formula  system  functional  remark  result
(110) face of silicon in which every outermost atom carries one hydrogen atom  reaction Si-H* + HfCp(NMe2)3 → Si-Hf(C5H5)(NMe2)2* + HNMe2 (HfCp(NMe2)3 = (cyclopentadienyl)tris(dimethylamido)hafnium), in-plane cell area 1.25 nm²  optB88-vdW//r²SCAN+rVV10  r2SCAN+rVV10 missed its lab check on barriers; a higher saddle may lie on the way  ETS − EIS, with the adsorbed state as initial state (IS) 0.71 eV; transition-state level, with the zero of energy at the separated reactants -0.11 eV
Al2O3 (amorphous, 7.2 surface F per nm²)  reaction Mo(PhEt)2 → Mo(PhEt)* + PhEt (Mo(PhEt)2 = bis(ethylbenzene)molybdenum), in-plane cell area 2.22 nm²  r²SCAN+rVV10  this method missed its lab check on barriers; a higher saddle may lie on the way; a lower path may exist; one patch of a glass that a learned potential made; the saddle covers only part of the step; the slab has a lower form  ETS − EIS, with the adsorbed state as initial state (IS) 2.33 eV
clean (100) surface of TiN  reaction C2H5S* → C2H4 + S* + H* at a full inhibitor layer of ethanethiol (bound by EtSH → C2H5S* + ½ H2; 5.0 per nm²), in-plane cell area 1.78 nm²  optB88-vdW//r²SCAN+rVV10  r2SCAN+rVV10 missed its lab check on layers' densities and losses  activation energy (E_act) 2.23 eV; ΔE_rxn (adsorbed products) 1.98 eV; E_rxn, separated final state 2.03 eV; by-product desorption energy 0.04 eV
clean (110) surface of NiAl  reaction Ru(dmbd)(CO)3 → Ru(dmbd)(CO)2* + CO* (Ru(dmbd)(CO)3 = tricarbonyl(2,3-dimethylbutadiene)ruthenium), in-plane cell area 0.92 nm²  r²SCAN+rVV10  this method missed its lab check on barriers; a higher saddle may lie on the way; the adsorbed molecule has a nearly broken bond  ETS − EIS, with the adsorbed state as initial state (IS) 0.00 eV
hydroxylated ZrO2(-111) in the monoclinic phase, with 4.5 bridging OH/nm²  reaction O-H* + Ru(cymene)(chd) → O-Ru(chd)(cymene·H)* (Ru(cymene)(chd) = (1,3-cyclohexadiene)(p-cymene)ruthenium), in-plane cell area 1.33 nm²  HSE06-D3(BJ)//r²SCAN+rVV10  r2SCAN+rVV10 missed its lab check on barriers; a lower path may exist  ETS − EIS, with the adsorbed state as initial state (IS) 1.92 eV; transition-state level, with the zero of energy at the separated reactants 0.44 eV
bare (110) face of molybdenum  reaction [C5H4N]* + MoO2Cl2 → Cl* + [C5H4N]MoO2Cl* at a full inhibitor layer of pyridine (bound by pyridine → C5H4N* + ½ H2; 4.6 per nm²), in-plane cell area 1.54 nm²  r²SCAN+rVV10  not checked against measurements; from a constrained structure, not a true saddle; the adsorbed precursor is ionized, so this holds only at about one per cell  ETS − EIS, with the adsorbed state as initial state (IS) 1.32 eV
β-Si3N4(0001) with 6.0 OH and 6.0 NH per nm², carrying the product of Mo(cht)(CO)3 → Mo(cht)(CO)2* + CO  reaction Mo(cht)(CO)2* + H2 → Mo(cht)(CO)2(H2) (which leaves the surface), 1.50 nm² cell  optB88-vdW//r²SCAN+rVV10  not checked against measurements; the precursor's own reaction is doubtful; the slab has a lower form  ETS − EIS, with the adsorbed state as initial state (IS) 0.67 eV; transition-state level, with the zero of energy at the separated reactants 0.57 eV; reaction energy before product desorption, relative to the separated reactants 0.14 eV; E(separated products) − E(separated reactants) 0.91 eV; by-product desorption energy 0.77 eV
Ge(100)-(2×1) with H-Ge-Ge-H surface dimers (one H per dimer atom)  reaction Ge-H* + MoOCl4 → Ge-MoOCl3* + HCl, in-plane cell area 1.28 nm²  optB88-vdW//r²SCAN+rVV10  r2SCAN+rVV10 missed its lab check on barriers; an electron probably moves on adsorption; the path was followed in a higher electronic state  ETS − EIS, with the adsorbed state as initial state (IS) 1.04 eV
amorphous HfO2 with 6.7 OH/nm²  reaction Si(nPr)Cl3 → Si(nPr)Cl2* + Cl* (Si(nPr)Cl3 = trichloro(propyl)silane), in-plane cell area 1.19 nm²  rev-vdW-DF2//r²SCAN+rVV10  r2SCAN+rVV10 missed its lab check on barriers; a lower path may exist; includes a rearrangement of the surface; one patch of a glass that a learned potential made; other bonds change too  ETS − EIS, with the adsorbed state as initial state (IS) 0.42 eV
methylated amorphous SiO2 (a model of SiOCH), with 2.8 Si-CH3 and 1.4 OH per nm²  reaction O-H* + CCTBA → O-Co2(CO)6(C6H10·H)* (CCTBA = dicobalt hexacarbonyl tert-butylacetylene), 1.45 nm² cell  r²SCAN+rVV10  this method missed its lab check on barriers; a lower path may exist; one patch of a glass that a learned potential made; the slab may have a lower form  ETS − EIS, with the adsorbed state as initial state (IS) 2.06 eV; transition-state level, with the zero of energy at the separated reactants 1.30 eV
hydroxylated h-La2O3(0001) with 10.0 OH nm⁻²  reaction C4H9S* + H* → BuSH at a full inhibitor layer of butanethiol (bound by BuSH + OH* → C4H9S* + H2O; 5.8 per nm²), in-plane cell area 1.20 nm²  optB88-vdW//r²SCAN+rVV10  r2SCAN+rVV10 missed its lab check on layers' densities and losses; the slab has a lower form; the surface has many forms, and lower ones may exist  activation energy (E_act) 0.67 eV; ΔE_rxn (adsorbed products) 0.53 eV; E_rxn, separated final state 1.51 eV; by-product desorption energy 0.98 eV
bare (111) face of rhodium  reaction C5H14NSi* → CH2* + C4H12NSi* at a full inhibitor layer of (dimethylamino)trimethylsilane (bound by SiMe3(NMe2) → SiC5H14N* + ½ H2; 2.0 per nm²), in-plane cell area 0.99 nm²  rev-vdW-DF2//r²SCAN+rVV10  r2SCAN+rVV10 missed its lab check on layers' densities and losses; its electronic state is in doubt; r2SCAN+rVV10's magnetism here may be an artefact  activation energy (E_act) 0.22 eV
bare (100) face of copper  reaction Ru(EtCp)2 → C14H17Ru* + H* (by C-H scission; Ru(EtCp)2 = bis(ethylcyclopentadienyl)ruthenium) at a full inhibitor layer of butanethiol (bound by BuSH → C4H9S* + ½ H2; 5.9 per nm²), in-plane cell area 1.01 nm²  rev-vdW-DF2//r²SCAN+rVV10  not checked against measurements; a surface atom is drawn up, over an unknown barrier; crowded by its periodic images; from a constrained structure, not a true saddle; its electronic state is in doubt  ETS − EIS, with the adsorbed state as initial state (IS) 4.45 eV
2×1 reconstruction of the Si0.5Ge0.5 (100) surface terminated with one chlorine per dimerized atom  reaction Cl* + Si3H8 → H* + SiH(SiH3)2Cl, in-plane cell area 1.22 nm²  HSE06-D3(BJ)//r²SCAN+rVV10  r2SCAN+rVV10 missed its lab check on barriers; one random arrangement of the alloy  ETS − EIS, with the adsorbed state as initial state (IS) 1.39 eV; transition-state level, with the zero of energy at the separated reactants 0.96 eV
bare (0001) face of ruthenium  reaction Rh(acac)3 → Rh(acac)2* + acac* (Rh(acac)3 = tris(acetylacetonato)rhodium), in-plane cell area 1.57 nm²  rev-vdW-DF2//r²SCAN+rVV10  r2SCAN+rVV10 missed its lab check on barriers; crowded by its periodic images; from a constrained structure, not a true saddle; the adsorbed molecule has a nearly broken bond  ETS − EIS, with the adsorbed state as initial state (IS) 0.89 eV
amorphous WO3 with 4.1 OH per nm² (a model of tungsten's native oxide), carrying the product of O-H* + Mo(MeCp)(CO)2(NO) → O-Mo(CO)2(NO)* + MeCpH  reaction Mo(CO)2(NO)* + H2 → MoH(CO)2(NO)* + H* (with that H on an atom that held the fragment), 1.46 nm² cell  HSE06-D3(BJ)//r²SCAN+rVV10  not checked against measurements; a lower path may exist; includes a rearrangement of the surface; one patch of a glass that a learned potential made; the path was followed in a higher electronic state; the precursor's own reaction is doubtful  ETS − EIS, with the adsorbed state as initial state (IS) 1.60 eV